crystal, space group, case, functional, result
trigonal InGa5P5Sb, No. 156, +2.4% biaxial strain parallel to (0001), GFN1-xTB (tight binding), strain energy 11.65 meV atom⁻¹; ⟨σ_∥⟩ (tension positive) 3.098 GPa
HfSSe, P3m1, "-4.5% biaxial strain in the (0001) plane, other dimensions held", PET-MAD-S 1.6+D3(BJ) (machine-learned potential), strain energy 49.15 meV atom⁻¹; ⟨σ_∥⟩ (tension positive) -8.009 GPa
triclinic BeCdGeSO3, No. 1, -, DFT-r2SCAN, electron band mass 0.30 m0
Al2Ga3P3Se3, Pm, -, DFT-HSE06, ω_max(Γ) of the simulation cell 449.8 1/cm; energy relative to the composition-weighted average of Ga5P3Se3 and Al5P3Se3 in their Pmm2 forms -3.502 meV atom⁻¹
LaMg2Zn2, I4/mmm, -, DFT-PBEsol, ρλ along the c-axis 15.53 10⁻¹⁶ Ω m²
rhombohedral AlBP2, No. 160, +1% [0001] uniaxial strain, DFT-HSE06, calculated direct band gap 2.429 eV
Nb2Zn, P4/nmm, -, MACE-MPA-0 (machine-learned potential), atomic volume 17 Å³ per atom
cubic LiGaC, No. 216, -, PET-OMat-S+D3(BJ) (machine-learned potential), lowest zone-center optical phonon frequency (negative if imaginary) 447.5 1/cm